First-principles data

| formula | symmetry | theory | result |
|---|---|---|---|
| Ba2AgAu2 | C2/m | r2SCAN | 11 component of the elastic stiffness tensor in Voigt notation 55.4 GPa; 12 component of the elastic stiffness tensor in Voigt notation 29.3 GPa; 13 component of the elastic stiffness tensor in Voigt notation 23.2 GPa; 22 component of the elastic stiffness tensor in Voigt notation 61.1 GPa; 23 component of the elastic stiffness tensor in Voigt notation 28.2 GPa; 33 component of the elastic stiffness tensor in Voigt notation 48.1 GPa |
| TaNi7As2 | I4/mmm | r2SCAN | formation enthalpy -0.24 eV atom⁻¹ |